Within PBEsol+DMFT, SrVAlS$_4$ (P4/nbm) is found to have a long-time d-shell moment in the paramagnet (maximum over sites) of 2.024 μB and a largest equal-time local magnetic moment of any d shell of 2.301 μB.